{"formula": "atomic Cl adsorbed on Ru/Si-terminated CsCl-type RuSi(110) precovered with 8.2 Cl per nm²", "case": "0.97 nm² cell", "xc": "rev-vdW-DF2", "remark": "the surface itself rearranges; the layer rearranges into a higher form than its reference, and a lower one may exist; the layer has a lower arrangement that the search missed; the search may have missed a lower arrangement of the layer", "shortest bond from adsorbate Cl to surface Si [Å]": 2.20, "shortest bond from adsorbate Cl to surface Ru [Å]": 2.62}